Task: estimate the r2SCAN+D3 result for Ba(N3)2 (space group P21/m) (remark: of the electrons alone, at long wavelengths).
Answer: index of refraction (n) 1.72 and double refraction 0.313

Task: estimate the vdW-DF2 result for CaTa4O11 (space group P6322).
Answer: lattice parameter a 6.371 Å and unit cell dimension c 12.499 Å
When CaTa4O11 (P6322) is measured, a = 6.213, c = 12.265 Å (powder, Guinier X-ray diffraction).